a-Ta2O5 (4.7 OH/nm²), tetrakis(dimethylamido)hafnium adsorbed on a full inhibitor layer of ethanol (bound by EtOH + OH* → C2H5O* + H2O; 4.7 per nm²), 1.27 nm² cell | r2SCAN+rVV10 (remark: one patch of a glass that a learned potential made; the slab has a lower form) | minimum interatomic distance between Hf of the adsorbed molecule and O of the inhibitor layer: 2.24 Å | minimum N(molecule)–Ta(surface) distance: 2.25 Å | h(Hf) of the precursor above the uppermost heavy atom of the unperturbed layer: 0.3 Å | net Bader charge on the adsorbed molecule: 0.12 e
amorphous WO3 with 4.1 OH per nm² (a model of tungsten's native oxide), tetrakis(dimethylamido)hafnium adsorbed on a full inhibitor layer of acetic acid (bound by AcOH + OH* → C2H3O2* + H2O; 3.4 per nm²), 1.46 nm² cell | r2SCAN+rVV10 (remark: may be too low, as electrons probably enter the slab's coarsely sampled conduction band; one patch of a glass that a learned potential made) | minimum interatomic distance between Hf of the adsorbed molecule and O of the inhibitor layer: 2.34 Å | minimum Hf(molecule)–O(surface) distance: 2.22 Å | h(Hf) of the precursor above the uppermost heavy atom of the unperturbed layer: 0.2 Å | net Bader charge on the adsorbed molecule: 0.89 e
a-SiO2 (4.1 OH/nm²), tetrakis(dimethylamido)hafnium adsorbed on a full inhibitor layer of CF3COOH (bound by CF3COOH + OH* → C2O2F3* + H2O; 3.4 per nm²), 1.45 nm² cell | r2SCAN+rVV10 (remark: one patch of a glass that a learned potential made; the slab has a lower form) | minimum interatomic distance between Hf of the adsorbed molecule and O of the inhibitor layer: 2.62 Å | h(Hf) of the precursor above the uppermost heavy atom of the unperturbed layer: 0.1 Å | net Bader charge on the adsorbed molecule: 0.11 e
clean Pt(111) surface, tetrakis(dimethylamido)hafnium adsorbed on a full inhibitor layer of acetylacetone (enol) (bound by Hacac → C5H7O2* + ½ H2; 2.4 per nm²), 1.67 nm² cell | r2SCAN+rVV10 | minimum interatomic distance between Hf of the adsorbed molecule and O of the inhibitor layer: 2.53 Å | h(Hf) of the precursor above the uppermost heavy atom of the unperturbed layer: 2.6 Å | net Bader charge on the adsorbed molecule: 0.13 e
clean Ru(0001) surface, HfCl4 adsorbed on a full inhibitor layer of methanesulfonic acid (bound by MeSO3H → CH3SO3* + ½ H2; 5.7 per nm²), less one molecule per cell,, 1.57 nm² cell | r2SCAN+rVV10 (remark: a better pose may have been missed; the inhibitors move aside, over an unknown barrier) | minimum interatomic distance between Hf of the adsorbed molecule and O of the inhibitor layer: 2.08 Å | h(Hf) of the precursor above the uppermost heavy atom of the unperturbed layer: 1.4 Å | net Bader charge on the adsorbed molecule: -0.11 e
Cu2O(100) slab with 5.6 bridge-bonded OH per nm² (native Cu oxide model), tetrakis(dimethylamido)hafnium adsorbed on a full inhibitor layer of acetic acid (bound by AcOH + OH* → C2H3O2* + H2O; 5.6 per nm²), 1.43 nm² cell | r2SCAN+rVV10 | minimum interatomic distance between Hf of the adsorbed molecule and O of the inhibitor layer: 2.42 Å | h(Hf) of the precursor above the uppermost heavy atom of the unperturbed layer: 1.7 Å | net Bader charge on the adsorbed molecule: 0.05 e
a-HfO2 (6.7 OH/nm²), tetrakis(tert-butoxo)hafnium adsorbed on a full inhibitor layer of acetic acid (bound by AcOH + OH* → C2H3O2* + H2O; 6.7 per nm²), less one molecule per cell,, 1.19 nm² cell | r2SCAN+rVV10 (remark: crowded by its periodic images; one patch of a glass that a learned potential made) | minimum interatomic distance between Hf of the adsorbed molecule and O of the inhibitor layer: 2.30 Å | h(Hf) of the precursor above the uppermost heavy atom of the unperturbed layer: 2.2 Å | net Bader charge on the adsorbed molecule: -0.02 e
amorphous Si3N4 film surface with NH2 and NH site densities of 4.3 and 4.3 nm⁻², respectively, Hf(NO3)4 adsorbed on a full inhibitor layer of acetic acid (bound by AcOH + NH2* → C2H3O2* + NH3; 4.3 per nm²), 1.16 nm² cell | r2SCAN+rVV10 (remark: one patch of a glass that a learned potential made; the slab has a lower form) | minimum interatomic distance between Hf of the adsorbed molecule and O of the inhibitor layer: 2.18 Å | h(Hf) of the precursor above the uppermost heavy atom of the unperturbed layer: 1.4 Å | net Bader charge on the adsorbed molecule: -0.12 e
Si(100)-(2×1) with H-Si-Si-H surface dimers (one H per dimer atom), HfCl4 adsorbed on a full inhibitor layer of butylphosphonic acid (bound by BuPO3H2 + H* → PC4H10O3* + H2; 5.1 per nm²), less one molecule per cell,, 1.18 nm² cell | r2SCAN+rVV10 | minimum interatomic distance between Hf of the adsorbed molecule and O of the inhibitor layer: 2.20 Å | h(Hf) of the precursor above the uppermost heavy atom of the unperturbed layer: -2.1 Å
wurtzite CoO(0001) with 5.7 bridging OH per nm² (a model of cobalt's native oxide), HfCl4 adsorbed on a full inhibitor layer of acetic acid (bound by AcOH + OH* → C2H3O2* + H2O; 5.7 per nm²), 1.40 nm² cell | r2SCAN+rVV10 | minimum interatomic distance between Hf of the adsorbed molecule and O of the inhibitor layer: 2.17 Å | h(Hf) of the precursor above the uppermost heavy atom of the unperturbed layer: 1.2 Å | net Bader charge on the adsorbed molecule: -0.07 e
amorphous MoO3 with 4.1 OH per nm² (a model of molybdenum's native oxide), tetrakis(dimethylamido)hafnium adsorbed on a full inhibitor layer of acetic acid (bound by AcOH + OH* → C2H3O2* + H2O; 4.1 per nm²), less one molecule per cell,, 1.46 nm² cell | r2SCAN+rVV10 (remark: its electronic state is in doubt; one patch of a glass that a learned potential made; the reference layer relaxed to a lower form) | minimum interatomic distance between Hf of the adsorbed molecule and O of the inhibitor layer: 2.45 Å | minimum Hf(molecule)–O(surface) distance: 2.17 Å | h(Hf) of the precursor above the uppermost heavy atom of the unperturbed layer: 0.5 Å | net Bader charge on the adsorbed molecule: 0.84 e